DFT results

Compound	Case	Method	Remark	Shortest bond from adsorbate O to surface Zn [Å]	Largest change in O-O bond length on adsorption [Å]
O$_{3}$ adsorbed on hydroxylated wurtzite ZnO(0001) with 5.6 bridging OH per nm²	coverage 0.92 per nm², intact	r2SCAN+rVV10	the gap nearly closes, so it's sensitive to the cell and method; the slab has an unscreened polarization field; a bond of the surface opens	2.04	0.095